Computed values

Q: What does Stillinger-Weber (force field) give for Hg8SeTe7 (Pmm2, orthorhombic) (under biaxial strain of -1.2% in the (001) plane)?
A: The volume per atom is 33 A^3/atom.